HSE06 (partly with r2SCAN force constants) + T-matrix and Boltzmann transport run on GaInZnO4 (R3m), Au_{Ga}, ordered model, neutral, averaged over directions (remark: the same calculation in r2SCAN missed its lab check; the real, disordered material conducts heat much less well) finished: kL (300 K, defect conc. 1e17 cm⁻³) = 25.4 W m⁻¹ K⁻¹, kL (300 K, defect conc. 1e18 cm⁻³) = 25.2 W m⁻¹ K⁻¹, κ_lat(300 K) at a defect concentration of 1×10¹⁹ cm⁻³ = 23.6 W m⁻¹ K⁻¹, κL at room temperature with 1 × 10²⁰ defects/cm³ = 17.7 W m⁻¹ K⁻¹, phonon thermal conductivity at room temperature and a defect density of 1 × 10²¹ cm⁻³ = 9.24 W m⁻¹ K⁻¹
r2SCAN + T-matrix and Boltzmann transport run on 3C-SiC (F-43m), Ta_{C}, charge +1, Ta relaxed off the site, no free-carrier scattering (remark: this method missed its lab check on dopants that give free carriers; the defect's scattering is probably a little low; may not be converged in the phonon mesh) finished: kL (300 K, defect conc. 1e17 cm⁻³) = 498 W m⁻¹ K⁻¹, kL (300 K, defect conc. 1e18 cm⁻³) = 459 W m⁻¹ K⁻¹, κ_lat(300 K) at a defect concentration of 1×10¹⁹ cm⁻³ = 326 W m⁻¹ K⁻¹, κL at room temperature with 1 × 10²⁰ defects/cm³ = 130 W m⁻¹ K⁻¹
PBEsol (partly with r2SCAN force constants) + T-matrix and Boltzmann transport run on AlN, B_{i}, charge +3, no free-carrier scattering, 1e20 defects/cm³, averaged over directions (remark: the same calculation in r2SCAN missed its lab check on dopants that give free carriers; the defect's scattering is probably a little low; from a small supercell, whose images affect the defect strongly) finished: κL (300 K, massless defect, IFC perturbation only) = 121 W m⁻¹ K⁻¹
r2SCAN + T-matrix and Boltzmann transport run on GaAs, Co_{Ga}, charge -1, 3 unpaired electrons, no free-carrier scattering, 1e20 defects/cm³ (remark: this method missed its lab check on dopants that give free carriers; the defect's scattering is probably a little low; leaves out scattering by the defect's spin or reorientation; the change in the bonds probably reaches beyond the atoms calculated) finished: κL (300 K, boundary MFP 20 nm) = 6.81 W m⁻¹ K⁻¹, κL (300 K, boundary MFP 100 nm) = 15.1 W m⁻¹ K⁻¹, κL (300 K, boundary MFP 1000 nm) = 27.7 W m⁻¹ K⁻¹
PBEsol (partly with r2SCAN force constants) + T-matrix and Boltzmann transport run on corundum (Al2O3), As_{Al}, neutral, averaged over directions (remark: the same calculation in r2SCAN missed its lab check) finished: kL (300 K, defect conc. 1e17 cm⁻³) = 36.4 W m⁻¹ K⁻¹, kL (300 K, defect conc. 1e18 cm⁻³) = 36.3 W m⁻¹ K⁻¹, κ_lat(300 K) at a defect concentration of 1×10¹⁹ cm⁻³ = 35.0 W m⁻¹ K⁻¹, κL at room temperature with 1 × 10²⁰ defects/cm³ = 27.9 W m⁻¹ K⁻¹, phonon thermal conductivity at room temperature and a defect density of 1 × 10²¹ cm⁻³ = 14.9 W m⁻¹ K⁻¹
PBEsol (partly with r2SCAN force constants) + T-matrix and Boltzmann transport run on Si, Be_{Si}, charge -2, no free-carrier scattering, 1e20 defects/cm³ (remark: the same calculation in r2SCAN missed its lab check on dopants that give free carriers) finished: κL (300 K, boundary MFP 20 nm) = 13.9 W m⁻¹ K⁻¹, κL (300 K, boundary MFP 100 nm) = 30.4 W m⁻¹ K⁻¹, κL (300 K, boundary MFP 1000 nm) = 57.7 W m⁻¹ K⁻¹
HSE06 (partly with r2SCAN force constants) + T-matrix and Boltzmann transport run on zinc-blende AlP, H_{P}, charge +2, H relaxed off the site, no free-carrier scattering (remark: the same calculation in r2SCAN missed its lab check on dopants that give free carriers; the defect's scattering is probably a little low) finished: kL (300 K, defect conc. 1e17 cm⁻³) = 105 W m⁻¹ K⁻¹, kL (300 K, defect conc. 1e18 cm⁻³) = 102 W m⁻¹ K⁻¹, κ_lat(300 K) at a defect concentration of 1×10¹⁹ cm⁻³ = 84.1 W m⁻¹ K⁻¹, κL at room temperature with 1 × 10²⁰ defects/cm³ = 39.7 W m⁻¹ K⁻¹, phonon thermal conductivity at room temperature and a defect density of 1 × 10²¹ cm⁻³ = 13.1 W m⁻¹ K⁻¹
HSE06 (partly with r2SCAN force constants) + T-matrix and Boltzmann transport run on C (Fd-3m), F_{C}, neutral, 1 unpaired electron, 1e20 defects/cm³ (remark: the same calculation in r2SCAN missed its lab check; leaves out scattering by the defect's spin or reorientation; from a small supercell, whose images affect the defect strongly) finished: κL (300 K, boundary MFP 20 nm) = 62.8 W m⁻¹ K⁻¹, κL (300 K, boundary MFP 100 nm) = 163 W m⁻¹ K⁻¹, κL (300 K, boundary MFP 1000 nm) = 319 W m⁻¹ K⁻¹
HSE06 (partly with r2SCAN force constants) + T-matrix and Boltzmann transport run on InP, W_{In}, charge +1, 2 unpaired electrons, no free-carrier scattering, 1e20 defects/cm³ (remark: the same calculation in r2SCAN missed its lab check on dopants that give free carriers; leaves out scattering by the defect's spin or reorientation) finished: LTC at room temperature with the defect modelled solely by its mass difference ΔM = 37.3 W m⁻¹ K⁻¹
HSE06 (partly with r2SCAN force constants) + T-matrix and Boltzmann transport run on β-Ga2O3 (C2/m), interstitial H, charge +1, no free-carrier scattering, averaged over directions (remark: the same calculation in r2SCAN missed its lab check on dopants that give free carriers; the defect's scattering is probably a little low) finished: kL (300 K, defect conc. 1e17 cm⁻³) = 16.2 W m⁻¹ K⁻¹, kL (300 K, defect conc. 1e18 cm⁻³) = 16.2 W m⁻¹ K⁻¹, κ_lat(300 K) at a defect concentration of 1×10¹⁹ cm⁻³ = 16.1 W m⁻¹ K⁻¹, κL at room temperature with 1 × 10²⁰ defects/cm³ = 15.4 W m⁻¹ K⁻¹, phonon thermal conductivity at room temperature and a defect density of 1 × 10²¹ cm⁻³ = 12.1 W m⁻¹ K⁻¹
PBEsol (partly with r2SCAN force constants) + T-matrix and Boltzmann transport run on MgO (Fm-3m), C on Mg's site, charge -2, 2 unpaired electrons, C relaxed off the site, like an interstitial beside a vacancy, no free-carrier scattering, 1e20 defects/cm³ (remark: the same calculation in r2SCAN missed its lab check on dopants that give free carriers; the defect's scattering is probably a little low; leaves out scattering by the defect's spin or reorientation) finished: κL (300 K, boundary MFP 20 nm) = 14.0 W m⁻¹ K⁻¹, κL (300 K, boundary MFP 100 nm) = 19.8 W m⁻¹ K⁻¹, κL (300 K, boundary MFP 1000 nm) = 24.8 W m⁻¹ K⁻¹
r2SCAN + T-matrix and Boltzmann transport run on GaN, Ti_{Ga}, charge +1, no free-carrier scattering, averaged over directions (remark: this method missed its lab check on dopants that give free carriers; the defect's scattering is probably a little low) finished: kL (300 K, defect conc. 1e17 cm⁻³) = 240 W m⁻¹ K⁻¹, kL (300 K, defect conc. 1e18 cm⁻³) = 239 W m⁻¹ K⁻¹, κ_lat(300 K) at a defect concentration of 1×10¹⁹ cm⁻³ = 230 W m⁻¹ K⁻¹, κL at room temperature with 1 × 10²⁰ defects/cm³ = 180 W m⁻¹ K⁻¹, phonon thermal conductivity at room temperature and a defect density of 1 × 10²¹ cm⁻³ = 88.7 W m⁻¹ K⁻¹
HSE06 (partly with r2SCAN force constants) + T-matrix and Boltzmann transport run on BN (F-43m), As_{B}, charge +1, 1 unpaired electron, no free-carrier scattering, 1e20 defects/cm³ (remark: the same calculation in r2SCAN missed its lab check on dopants that give free carriers; leaves out scattering by the defect's spin or reorientation; from a small supercell, whose images affect the defect strongly) finished: LTC at room temperature with the defect modelled solely by its mass difference ΔM = 376 W m⁻¹ K⁻¹
PBEsol (partly with r2SCAN force constants) + T-matrix and Boltzmann transport run on β-Si3N4, Al_{Si}, charge -1, no free-carrier scattering, 1e20 defects/cm³, averaged over directions (remark: the same calculation in r2SCAN missed its lab check on dopants that give free carriers; the defect's scattering is probably a little low; this method makes the pure crystal's conductivity far too high) finished: lattice thermal conductivity κL at room temperature including only the force-constant perturbation of the defect = 129 W m⁻¹ K⁻¹